First-principles data

Calculations on In4Co5Fe (space group P4/mmm, tetragonal) with r²SCAN yield a per-atom electron population of the occupied Fe(3d) states of 6.6, an iron 3d band centre (filled states only, Fermi level at zero) of -3.18 eV, a per-atom electron population of the occupied Co(3d) states of 8.0, a cobalt 3d band centre (filled states only, Fermi level at zero) of -1.74 eV, a per-atom electron population of the occupied In(5s) states of 1.1 and an indium 5s band centre (filled states only, Fermi level at zero) of -6.67 eV.